Calculated properties

formula, space group, method, remark, enthalpy of formation [eV per atom]
La4YBiO6, C2/m, MS-PBEl, doubtful: it includes the strain energy of another functional's geometry, -2.61
orthorhombic Cu₂InGaSe₂O₂, No. 42, SevenNet-l3i5 (machine-learned potential), -, -0.64